Simulation summary

| Formula | Case | Functional | Remark | Passivation reaction energy (negative if exothermic) exchanging atoms with F2 molecules (Fermi level at mid-gap of β-Ga2O3) [eV] | Passivation reaction energy (negative if exothermic) from 2 HF, releasing H2 (Fermi level at mid-gap of β-Ga2O3) [eV] |
|---|---|---|---|---|---|
| O vacancy with 2 F atoms added near the interface between amorphous SiO₂ and β-Ga₂O₃(-201) | 1.0 Å into the β-Ga2O3 from interface 1 | HSE06 | one site in one model; not checked against measurements | -7.12 | -1.31 |